First-principles data

According to PBE+D3(BJ), Au₃CuSn₂Sb₂ [P2/m] (superlattice with a 1 + 1 repeat) has a ΔH_f of -0.09 eV per atom.